Relaxed structures from a DFT study of interstitial H at the perfect screw dislocation in InP (F-43m)

They can include metastable forms and reference structures, such as a clean host or a free molecule. Learned potentials proposed many of the starting structures, and made any amorphous part.

The defect in the dipole's cell (HIn288P288, charge -1), relaxed in r2SCAN:
577
Lattice="22.1075 -20.4519 2.0873 21.4886 20.4519 -2.0897 0 0 16.707" pbc="T T T"
In 31.321 10.641 -1.017
P 14.403 9.711 -0.802
P 28.897 9.844 -0.794
In 14.396 7.159 -0.709
P 26.497 6.422 -0.603
P 21.65 9.804 -0.568
In 16.806 10.589 -0.637
In 24.059 10.677 -0.611
P 16.807 13.144 -0.604
In 26.46 14.113 -0.635
P 19.253 6.373 -0.545
In 21.66 7.246 -0.523
P 24.051 13.236 -0.536
In 19.208 14.023 -0.506
In 19.282 3.82 -0.388
P 19.192 16.577 -0.341
In 21.586 17.466 -0.318
In 35.336 0.397 -0.018
In 42.37 0.419 0.025
P 21.497 20.012 -0.021
In 6.021 0.5 0.108
P 26.762 -3.794 0.393
In 14.697 -3.078 0.409
In 31.128 0.681 0.394
P 5.917 3.038 0.416
In 29.185 -2.919 0.479
In 37.439 3.775 0.476
P 12.346 -4.048 0.738
P 35.043 2.882 0.677
In 8.325 3.849 0.677
P 31.642 -7.224 0.847
In 12.284 -6.567 0.822
P 8.329 6.414 0.78
In 32.559 7.229 0.928
P 10.753 9.769 1.012
P 32.553 9.794 1.036
In 10.748 7.208 1.127
P 9.837 -7.25 1.188
H 33.195 -1.164 1.19
In 34.065 -6.446 1.259
P 34.027 -3.899 1.326
P 30.113 6.521 1.261
In 13.186 10.551 1.261
In 27.692 10.706 1.322
P 13.231 2.886 1.375
In 30.14 3.99 1.359
P 15.62 6.328 1.416
P 27.695 13.27 1.416
P 11.147 -0.615 1.519
In 18.028 7.198 1.528
In 25.285 7.279 1.486
P 18.023 9.755 1.466
P 25.28 9.839 1.465
In 20.43 10.631 1.522
In 15.595 13.983 1.482
P 4.943 -3.78 1.647
In 7.341 -2.875 1.566
P 27.757 3.013 1.634
In 15.63 3.772 1.578
P 22.876 6.405 1.57
P 20.421 13.187 1.58
In 22.825 14.064 1.572
In 36.429 -3.067 1.656
P 20.494 2.965 1.73
In 22.897 3.848 1.721
P 22.795 16.618 1.751
In 13.457 0.379 1.999
In 20.585 0.419 2.044
In 27.692 0.44 1.962
P 18.194 -0.47 2.102
P 36.399 -0.517 2.098
P 25.314 -0.418 2.052
In 38.785 0.38 2.148
In 2.383 0.46 2.085
P 7.236 -0.354 2.174
P 20.809 -17.484 2.41
In 23.207 -16.597 2.415
P 23.102 -3.836 2.379
In 18.282 -3.019 2.377
In 25.507 -2.952 2.429
P 15.883 -3.896 2.523
P 38.674 2.926 2.524
In 4.719 3.881 2.522
P 23.184 -14.041 2.565
In 18.34 -13.251 2.612
In 25.591 -13.171 2.642
In 20.741 -9.821 2.613
P 20.73 -7.264 2.555
In 23.138 -6.388 2.56
P 15.931 -14.115 2.724
P 18.333 -10.692 2.671
P 25.593 -10.61 2.667
P 28.011 -7.172 2.711
In 15.894 -6.451 2.665
P 30.464 -3.741 2.687
In 11.036 -3.02 2.698
In 28.002 -9.73 2.807
P 9.552 3.122 2.837
In 13.487 -9.858 2.891
P 13.49 -7.302 2.925
In 30.436 -6.316 2.885
In 33.796 3.798 2.876
P 33.789 6.365 2.97
In 9.484 0.588 3.089
In 31.187 0.696 3.245
In 31.331 10.673 3.161
P 35.311 -7.359 3.326
In 8.627 -6.33 3.321
P 11.986 6.339 3.267
In 11.989 3.77 3.389
In 28.894 7.318 3.388
P 14.397 9.733 3.392
P 28.902 9.874 3.395
P 8.663 -3.755 3.518
In 32.86 -3.033 3.476
P 31.351 3.228 3.462
In 14.401 7.177 3.479
In 16.807 10.593 3.545
In 26.459 14.102 3.535
P 19.245 6.354 3.633
P 26.493 6.44 3.571
P 21.648 9.793 3.609
In 24.057 10.668 3.566
P 16.804 13.148 3.583
P 24.052 13.226 3.639
P 37.698 -3.917 3.714
P 16.853 2.915 3.715
In 26.52 3.88 3.697
In 21.652 7.235 3.652
In 19.207 14.025 3.678
In 3.704 -2.946 3.782
P 24.113 3.008 3.823
In 19.262 3.797 3.793
P 19.181 16.579 3.848
In 40.089 -3.028 3.852
In 21.576 17.469 3.868
P 21.786 -0.445 4.147
P 28.973 -0.343 4.081
In 16.891 0.378 4.128
In 24.159 0.46 4.124
P 14.452 -0.49 4.245
P 40.05 -0.482 4.169
P 3.535 -0.411 4.166
In 42.423 0.42 4.19
In 5.906 0.459 4.249
P 21.484 20.015 4.189
In 35.261 0.379 4.253
In 21.893 -2.99 4.448
P 24.427 -17.447 4.485
In 19.585 -16.644 4.528
P 19.495 -3.875 4.475
In 19.522 -6.428 4.641
P 26.743 -3.778 4.568
In 14.633 -3.035 4.585
In 29.146 -2.864 4.648
P 5.943 3.021 4.596
P 19.561 -14.085 4.685
P 26.804 -14.017 4.737
In 21.966 -13.207 4.662
P 21.96 -10.649 4.704
In 24.37 -9.774 4.742
P 17.118 -7.3 4.738
P 24.363 -7.216 4.668
P 32.927 -0.601 4.657
In 37.438 3.774 4.662
In 14.718 -13.272 4.849
In 17.123 -9.855 4.774
In 26.774 -6.335 4.765
In 29.212 -13.165 4.921
P 14.718 -10.718 4.937
P 29.212 -10.611 4.912
P 12.193 -3.777 4.888
P 35.042 2.891 4.872
In 8.326 3.965 4.898
P 31.64 -7.247 5.021
In 12.231 -6.37 4.991
P 8.317 6.497 4.97
In 31.635 -9.804 5.143
In 32.54 7.225 5.105
P 10.755 9.787 5.19
P 32.547 9.791 5.209
In 10.757 7.227 5.301
P 9.833 -7.21 5.37
In 34.089 -6.563 5.397
P 34.151 -4.044 5.455
P 30.105 6.487 5.459
In 13.179 10.584 5.461
In 27.678 10.713 5.505
P 13.213 2.824 5.588
In 30.092 3.934 5.579
P 15.614 6.304 5.595
P 18.024 9.748 5.643
P 25.273 9.834 5.645
P 27.676 13.267 5.6
In 7.365 -2.92 5.718
P 22.87 6.406 5.748
In 18.023 7.188 5.706
In 25.278 7.274 5.668
In 20.432 10.626 5.699
In 15.587 13.986 5.668
In 22.834 14.067 5.747
P 4.953 -3.796 5.817
In 36.502 -3.082 5.817
P 27.7 3.051 5.811
In 15.617 3.741 5.769
P 20.429 13.184 5.756
P 20.495 2.964 5.905
In 22.897 3.851 5.897
P 22.81 16.622 5.922
In 9.459 0.553 6.041
In 27.748 0.503 6.118
P 18.185 -0.484 6.2
P 36.556 -0.546 6.213
P 25.359 -0.396 6.23
In 20.567 0.416 6.189
P 7.12 -0.413 6.302
In 38.888 0.39 6.296
In 2.381 0.458 6.308
In 13.352 0.342 6.433
In 18.267 -3.027 6.537
P 20.815 -17.486 6.588
In 23.21 -16.602 6.59
P 23.106 -3.829 6.566
In 25.507 -2.933 6.614
P 23.188 -14.046 6.742
P 20.733 -7.261 6.739
In 23.141 -6.383 6.741
P 15.87 -3.91 6.655
P 38.688 2.921 6.696
In 4.716 3.879 6.675
In 18.338 -13.249 6.793
In 25.593 -13.172 6.821
P 25.586 -10.617 6.843
In 20.742 -9.818 6.795
In 15.89 -6.464 6.825
P 30.406 -3.797 6.822
P 15.932 -14.116 6.914
P 18.334 -10.69 6.856
P 27.99 -7.203 6.881
P 32.925 -0.602 6.928
In 13.48 -9.861 7.029
In 27.999 -9.759 6.979
P 13.477 -7.303 7.022
P 9.543 2.988 6.967
In 33.729 3.774 7.046
In 30.408 -6.353 7.052
In 11.042 -3.128 7.131
P 33.763 6.347 7.144
In 31.32 10.65 7.342
In 32.837 -3.12 7.405
P 11.972 6.339 7.439
P 35.286 -7.317 7.545
In 8.606 -6.349 7.514
In 11.941 3.775 7.541
P 11.148 -0.612 7.611
P 31.319 3.018 7.588
In 14.395 7.163 7.649
In 28.879 7.329 7.556
P 14.402 9.717 7.558
P 28.889 9.876 7.573
P 8.613 -3.79 7.733
In 16.808 10.591 7.721
In 24.062 10.676 7.747
In 26.462 14.113 7.723
P 19.256 6.371 7.813
P 26.485 6.439 7.755
In 21.663 7.245 7.834
P 21.653 9.802 7.79
P 16.806 13.147 7.759
P 24.054 13.235 7.821
P 37.683 -3.917 7.922
P 16.888 2.927 7.899
In 26.502 3.88 7.908
In 19.209 14.022 7.85
In 40.071 -3.026 8.041
In 3.72 -2.935 7.953
P 24.098 3.005 8.006
In 19.284 3.819 7.97
P 19.188 16.575 8.019
In 21.582 17.462 8.038
P 28.872 -0.426 8.232
In 35.121 0.32 8.174
P 21.747 -0.439 8.32
In 17.099 0.4 8.305
In 24.137 0.455 8.283
P 21.49 20.007 8.346
P 14.767 -0.536 8.398
P 39.993 -0.485 8.394
P 3.627 -0.397 8.352
In 42.37 0.415 8.393
In 6.025 0.501 8.466
In 31.21 0.568 8.457
P 19.473 -3.869 8.649
In 21.875 -2.984 8.623
P 24.422 -17.445 8.667
In 19.592 -16.639 8.707
P 26.732 -3.804 8.74
In 21.968 -13.211 8.837
P 24.359 -7.228 8.846
In 19.507 -6.425 8.818
In 14.699 -3.076 8.765
In 29.145 -2.928 8.832
P 5.92 3.039 8.772
In 37.394 3.736 8.818
P 19.564 -14.085 8.861
P 26.807 -14.016 8.916
P 21.96 -10.655 8.881
In 24.369 -9.782 8.921
P 17.098 -7.294 8.918
In 26.769 -6.354 8.942
In 14.692 -13.265 9.026
In 17.105 -9.855 8.953
P 34.994 2.819 9.002
In 8.328 3.852 9.031
In 29.209 -13.144 9.132
P 14.688 -10.698 9.111
P 29.215 -10.592 9.101
P 12.347 -4.045 9.093
P 8.332 6.418 9.134
P 31.632 -7.226 9.195
In 12.286 -6.563 9.178
In 31.643 -9.787 9.325
In 32.55 7.225 9.285
P 10.753 9.779 9.366
P 32.55 9.791 9.391
P 9.838 -7.242 9.544
In 10.75 7.216 9.481
In 34.034 -6.389 9.568
P 34.016 -3.815 9.606
P 30.109 6.5 9.61
In 13.176 10.596 9.602
P 13.231 2.888 9.73
In 30.127 3.962 9.681
In 27.69 10.713 9.695
P 15.621 6.331 9.771
P 18.023 9.757 9.823
P 25.279 9.844 9.826
P 27.695 13.275 9.779
In 15.577 14.016 9.827
In 7.343 -2.875 9.922
P 11.148 -0.613 9.874
In 15.63 3.774 9.934
P 22.875 6.406 9.931
In 18.029 7.2 9.883
In 25.282 7.284 9.851
In 20.43 10.631 9.878
P 20.42 13.187 9.936
In 22.825 14.063 9.928
P 4.945 -3.781 10.004
In 36.434 -3.024 9.982
P 27.738 3.016 9.972
P 20.495 2.963 10.091
In 22.896 3.849 10.085
P 22.793 16.616 10.106
In 27.698 0.446 10.305
P 36.241 -0.493 10.354
P 25.318 -0.418 10.399
In 13.458 0.381 10.354
In 20.584 0.418 10.413
In 2.378 0.457 10.445
P 18.193 -0.472 10.463
P 7.24 -0.354 10.53
In 38.665 0.374 10.458
P 23.098 -3.839 10.735
In 18.282 -3.021 10.736
P 20.807 -17.488 10.771
In 23.205 -16.6 10.773
In 25.503 -2.951 10.787
P 23.181 -14.045 10.922
P 20.727 -7.27 10.909
In 23.134 -6.391 10.915
P 15.883 -3.898 10.879
P 38.637 2.916 10.872
In 4.718 3.88 10.877
In 18.323 -13.268 10.965
In 25.588 -13.175 10.998
P 18.325 -10.706 11.024
P 25.589 -10.616 11.021
In 20.733 -9.829 10.967
In 15.893 -6.453 11.02
P 30.453 -3.768 10.994
P 15.913 -14.145 11.073
P 28.002 -7.184 11.063
In 11.037 -3.019 11.053
In 13.485 -9.862 11.246
In 27.997 -9.738 11.161
In 30.423 -6.323 11.236
P 9.554 3.125 11.191
In 33.77 3.763 11.205
P 13.489 -7.306 11.279
In 31.357 0.537 11.322
P 33.78 6.337 11.316
In 9.486 0.59 11.444
In 31.331 10.665 11.519
P 11.986 6.346 11.621
P 35.284 -7.303 11.652
In 8.628 -6.329 11.679
In 32.842 -2.912 11.699
P 31.347 3.079 11.715
In 11.989 3.775 11.743
In 28.91 7.289 11.748
P 14.388 9.753 11.73
In 14.398 7.193 11.824
P 28.907 9.851 11.754
P 8.665 -3.754 11.874
P 26.499 6.435 11.929
In 16.799 10.609 11.893
In 24.055 10.668 11.926
P 16.791 13.166 11.925
In 26.457 14.104 11.895
P 19.244 6.355 11.989
In 21.651 7.236 12.01
P 21.647 9.794 11.965
P 24.051 13.226 11.995
In 19.197 14.036 12.026
P 37.666 -3.881 12.065
In 3.702 -2.948 12.137
P 16.854 2.914 12.07
In 26.528 3.875 12.05
In 40.066 -3.018 12.198
P 24.122 3.003 12.181
In 19.263 3.797 12.151
P 19.167 16.591 12.194
In 21.566 17.472 12.217
P 29.058 -0.338 12.345
P 39.974 -0.469 12.487
P 3.536 -0.414 12.521
P 21.805 -0.445 12.507
In 16.89 0.378 12.486
In 42.367 0.416 12.531
In 24.187 0.454 12.485
P 21.464 20.018 12.522
P 14.452 -0.491 12.6
In 35.046 0.288 12.581
In 5.907 0.458 12.603
P 24.426 -17.449 12.841
P 19.499 -3.877 12.831
In 21.898 -2.99 12.806
In 19.555 -16.656 12.879
P 26.759 -3.777 12.915
In 14.633 -3.037 12.94
P 32.781 -0.718 12.928
P 5.944 3.02 12.949
P 19.547 -14.096 13.038
In 21.955 -13.214 13.015
P 24.364 -7.218 13.022
In 19.521 -6.431 12.996
In 29.168 -2.851 12.953
In 37.391 3.745 13.015
P 26.805 -14.017 13.091
P 21.955 -10.655 13.058
In 17.118 -9.864 13.128
In 24.366 -9.776 13.096
P 17.117 -7.307 13.092
In 26.777 -6.333 13.117
In 14.707 -13.292 13.2
P 12.193 -3.78 13.242
P 35 2.843 13.209
In 29.213 -13.162 13.275
P 14.714 -10.734 13.289
P 29.215 -10.608 13.265
In 12.23 -6.375 13.346
In 8.326 3.966 13.252
P 8.317 6.498 13.324
P 31.647 -7.236 13.372
In 31.637 -9.791 13.498
In 32.548 7.2 13.456
P 10.754 9.792 13.544
P 32.547 9.771 13.561
P 9.833 -7.217 13.726
P 34.133 -3.991 13.738
In 10.756 7.232 13.655
In 34.091 -6.51 13.751
P 30.132 6.395 13.793
In 13.178 10.591 13.808
P 13.212 2.824 13.94
In 30.144 3.814 13.883
P 15.611 6.309 13.939
In 27.681 10.703 13.858
In 25.282 7.267 14.024
P 18.018 9.754 13.989
P 25.275 9.829 14
P 27.676 13.259 13.954
In 15.58 13.998 14.018
In 7.365 -2.92 14.072
In 15.614 3.745 14.118
P 22.872 6.403 14.103
In 18.019 7.193 14.055
In 20.426 10.632 14.05
P 20.423 13.19 14.103
In 22.829 14.07 14.099
P 4.952 -3.795 14.173
In 36.469 -3.046 14.187
P 27.724 3.031 14.155
P 20.501 2.963 14.26
In 22.905 3.848 14.252
P 22.806 16.627 14.27
In 27.843 0.485 14.416
In 9.459 0.553 14.394
In 20.575 0.415 14.543
P 18.192 -0.484 14.554
P 36.473 -0.496 14.554
P 25.429 -0.395 14.578
In 38.831 0.387 14.635
P 7.121 -0.414 14.655
In 2.366 0.458 14.652
In 13.35 0.342 14.785
P 20.798 -17.489 14.936
In 23.197 -16.606 14.94
P 23.124 -3.826 14.921
In 18.268 -3.028 14.891
P 15.871 -3.913 15.009
In 25.532 -2.933 14.965
P 38.675 2.925 15.047
In 4.712 3.878 15.026
P 23.183 -14.05 15.093
In 18.324 -13.261 15.146
In 20.738 -9.821 15.148
P 20.736 -7.262 15.093
In 23.145 -6.382 15.095
In 25.589 -13.173 15.173
P 18.33 -10.698 15.209
P 25.587 -10.617 15.195
P 27.997 -7.199 15.234
In 15.889 -6.468 15.178
P 30.417 -3.786 15.162
P 15.918 -14.137 15.267
In 28 -9.756 15.331
P 9.542 2.987 15.32
In 13.478 -9.871 15.381
P 13.476 -7.312 15.375
In 30.416 -6.343 15.403
In 33.757 3.746 15.392
In 11.04 -3.13 15.484
P 33.769 6.329 15.502
In 32.861 -3.174 15.743
P 11.971 6.337 15.791
P 35.283 -7.312 15.894
In 8.605 -6.353 15.867
In 11.94 3.774 15.894
In 28.9 7.288 15.879
P 11.146 -0.614 15.964
P 31.346 3.003 15.981
P 8.612 -3.794 16.086
P 16.886 2.928 16.248
P 37.673 -3.902 16.275
In 3.717 -2.932 16.304
In 26.529 3.861 16.259
In 40.065 -3.018 16.395
P 24.116 3.002 16.357
P 33.091 -0.784 16.533
P 28.9 -0.421 16.607
In 24.17 0.451 16.619
P 14.765 -0.537 16.749
P 39.989 -0.474 16.724
P 3.621 -0.394 16.695
P 21.77 -0.436 16.668
In 17.096 0.401 16.653
P 24.417 -17.445 17.015
P 19.479 -3.866 17.001
In 21.883 -2.982 16.972
In 19.581 -16.639 17.056
P 19.562 -14.084 17.213
In 21.967 -13.209 17.188
P 21.963 -10.653 17.233
P 24.367 -7.222 17.2
In 19.509 -6.423 17.17
P 26.805 -14.017 17.267
In 17.105 -9.855 17.305
In 24.372 -9.778 17.273
P 17.1 -7.293 17.271
In 26.778 -6.346 17.294
In 14.692 -13.269 17.379
In 29.207 -13.145 17.485
P 14.689 -10.7 17.465
P 29.213 -10.593 17.455
In 31.64 -9.785 17.68
